Calculated properties

tantalum zirconium selenide (TaZrSe2) (#194) was studied in GGA-PBEsol, where its DOS near EF (about ±0.2 eV) equals 0.953 states/eV per atom, its G_VRH equals 30.08 GPa, its isotropic Young's modulus in the Voigt–Reuss–Hill (VRH) scheme equals 82.23 GPa, its single-crystal elastic constant C11 equals 175.4 GPa, its single-crystal elastic constant C12 equals 40.47 GPa and its single-crystal elastic constant C13 equals 50.58 GPa.
Within GGA-PBEsol, the Nb-Co-Mo compound Nb2CoMo6 (#12) is found to have an average Co-site bond length (8 nearest neighbors) of 2.703 angstrom.
Within HSE, gadolinium yttrium gallium oxide (GdY3Ga4O12) (#6) (remark: doubtful: it includes the strain energy of another functional's geometry) is found to have a ΔHf of -2.83 eV per atom.
Within BEEF-vdW, the Ba-Li-Al compound BaLi2Al (#63) is found to have a volume of 28.6 Å3/atom.
Within GGA-PBEsol, ordered Cd0.8Hg0.2O (#12) (+3.6% biaxial strain in the (001) plane) (remark: doubtful: the average over energy may be far from the value at the Fermi level itself, and can even change the other way) is found to have a DOS near EF (about ±0.2 eV) of 0.208 states/eV per atom.
Within MACE-MPA-0 (machine-learned potential), Mg3Gd2Co2 (C2/m) is found to have a ΔHf of -0.12 eV per atom.
Within LDA, HoPo (I4/mmm) (+3% biaxial strain in the (001) plane, other dimensions held) is found to have a magnetic moment of 0.00 μB per atom.
Within vdW-DF3-opt2, ordered InAs0.5P0.5 (#44) (remark: doubtful: it includes the strain energy of another functional's geometry) is found to have a ΔE relative to the P4/nmm configuration of 1.905 meV/atom.